Li3O (R-3c, no. 167) was studied in r2SCAN, where its bulk modulus K equals 14 GPa.
Ba2SrAu2Al2O5 (I4/mmm, no. 139) was studied in r2SCAN, where its r2SCAN BTE mean free path Λ_50 at 50% thermal conductivity accumulation at 300 K equals 3.0 nm, its average lattice thermal conductivity κ_L at 300 K without isotope scattering (Boltzmann transport equation, r2SCAN) equals 2.40 W/m·K and its proportion of heat-carrying phonon scattering due to four-phonon interactions in an r2SCAN BTE calculation at 300 K equals 13.0 %.
BaCaCd2Sn2P4 (R3m, no. 160) (temperature: 600, bands: hse06, carriers: holes, doping: 19) was studied in AMSET without the carriers' screening of phonons (r2SCAN's bands fitted to HSE06's, with spin-orbit coupling), where its hole mobility at 600 K (AMSET) equals 32 cm²/Vs, its AMSET-calculated p-type mobility at 600 K along the axis with the second-highest mobility equals 32 cm²/Vs, its Fröhlich scattering fraction for holes in the impurity-free crystal at 600 K equals 94 %, its inverse hole lifetime due to polar phonons in the impurity-free crystal at 600 K equals 96.0 per ps, its hole mobility at p = 10¹⁹ cm⁻³ and 600 K (AMSET) equals 28 cm²/Vs and its p-type conductivity at p = 10¹⁹ cm⁻³ and 600 K (AMSET) equals 47 S/cm.
A (10-11)-oriented surface of TiMo2C2 (P-3m1, no. 164) was studied in PBEsol, where its specific surface energy equals 2.6 J/m².
Within r2SCAN, a (101)-oriented surface of Co7ZnB4 (Cmmm, no. 65) is found to have a WF of 4.7 eV.
Within r2SCAN, Pt2Si (P63/mmc) is found to have a root mean square Fermi velocity of 6.19 10⁵ m/s, an a-axis plasma frequency of 5.45 eV, an ω_p (E ∥ b) of 5.45 eV and a plasma energy along the c direction of 4.72 eV.
Within r2SCANh, Ni7O8 (Fm-3m) is found to have a calculated smallest direct gap of 2.30 eV, a mass density of 6.36 g/cm3 and an E_compound − E_competing phases of -18 meV atom⁻¹.
Within r2SCAN, a (010)-oriented surface of TiRuO4 (Cmmm, no. 65) is found to have a specific surface energy of 0.9 J/m².
Within r2SCAN, a (113)-oriented surface of Bi2Ti2O7 (P41212, no. 92) is found to have a specific surface energy of 0.8 J/m².
As2Te2Se (P21/c, no. 14) was studied in r2SCAN+rVV10, where its shear modulus G equals 15 GPa and its Young's modulus (Y) equals 35 GPa.
Within r2SCAN+rVV10, (ClF2)(PF6) (Pcca, no. 54) is found to have a magnetic moment per atom of 0.0 Bohr magnetons per atom.
Within r2SCAN, a (01-15)-oriented surface of BaW6Br3Cl11 (R3, no. 146) is found to have a specific surface energy of 0.2 J/m².
Within r2SCAN+D4, Y2GeI2 (R-3m) is found to have an atomic volume of 33 Å³ per atom.
Within r2SCAN, Zr6N5 (C2/m, no. 12) is found to have an atomic volume of 13 Å³ per atom.
Within HSE06, Sr3PbHf4Ge4O20 (P2) is found to have a calculated band gap with SOC of 5.01 eV.
Within PBE0, romarchite (SnO) is found to have a magnetic moment per atom of 0.0 Bohr magnetons per atom.
Within r2SCAN, harmonic, ZnGaGeN3 (P21) is found to have a min ω_opt(Γ) (r2SCAN, < 0 if imaginary) of 122 cm⁻¹, a highest zone-centre mode frequency from r²SCAN, neglecting LO–TO splitting of 775 cm⁻¹, a lowest cell-doubling phonon frequency (r2SCAN, negative if imaginary) of 75 cm⁻¹, a wavenumber of the largest imaginary mode at the r²SCAN level (written as negative, 0 if absent) of 0 cm⁻¹, a maximum phonon wavenumber at the r2SCAN level of 799 cm⁻¹ and a ⟨ω_ph⟩ (r2SCAN) of 417 cm⁻¹.
Within r2SCAN, ScGeAsO6 (P312) (temperature: 300) is found to have a lattice thermal conductivity κ_L in the c direction at 300 K from the phonon BTE with the r2SCAN functional of 12.74 W/m·K and a κ_L(isotopically pure)/κ_L(natural) − 1 (r2SCAN, 300 K) of 1.3 %.
Ga4OSe4 (P-3m1, no. 164) was studied in r2SCAN, where its atomic volume equals 24 Å³ per atom.
C14 MgCo2 (double counting: fixed, bands: r2scan, kelvin: 600) was studied in r2SCAN+DMFT at 600 K with a fixed double counting, paramagnetic, with an assumed rate for phonons (remark: with mostly assumed scattering), where its ρ(T = 600 K) calculated within DMFT equals 61 μΩ cm.
Within r2SCAN, a (0001)-oriented surface of Ba2Ge3O8 (P-3, no. 147) is found to have an ionization energy of 4.5 eV.
Within r2SCAN, ErHg3 (P63/mmc, no. 194) is found to have a shear modulus G of 18 GPa and a Young's modulus (Y) of 49 GPa.
Within rev-vdW-DF2, NH4MgF3 (P-4m2) is found to have a calculated bandgap energy of 6.8 eV.
Li5Ge3 (P63/mcm, no. 193) was studied in r2SCAN, from the optical spectrum, where its free-carrier plasma energy equals 3.20 eV.
Within r2SCAN, a (013)-oriented surface of MgAlIrS4 (Imma, no. 74) (remark: may be polar) is found to have a specific surface energy of 1.0 J/m².
Within HSE06, Bi2SiTe4 (R-3m, no. 166) is found to have a calculated smallest direct gap of 0.97 eV.
Within r2SCAN, NaTlSe (P3m1) is found to have an ion-clamped dielectric constant (r²SCAN) of 6.50.
NaCuO2 (Amm2) (temperature: 300) was studied in HSE06, where its lattice part of the thermal conductivity parallel to c at 300 K (Boltzmann transport theory, HSE06 hybrid DFT) equals 4.26 W/m·K.
Within r2SCAN+rVV10, a (100)-oriented surface of Ag2Ti2O2(AsO4)(PO4) (Pna21, no. 33) is found to have a specific surface energy of 1.0 J/m².
ZnIrSbS2 (Pca21, no. 29) was studied in HSE06, where its calculated bandgap energy equals 2.3 eV.
RuTa4Te4 (Ibam) was studied in r2SCAN, where its current spin polarization (I_maj − I_min)/(I_maj + I_min) equals 0.00 %, its smallest unscreened plasma frequency for any polarisation direction equals 0.55 eV, its maximum plasma frequency (r2SCAN) equals 3.56 eV, its ρ × λ equals 34.7 10⁻¹⁶ Ω m², its minimum ρλ over the transport axes equals 12.4 10⁻¹⁶ Ω m² and its resistivity scaling figure of merit ρ_0 × λ (worst axis) equals 372.6 10⁻¹⁶ Ω m².
Within r2SCAN, a (100)-oriented surface of Ge2B2O7 (C2/m, no. 12) is found to have an ionization energy of 8.5 eV.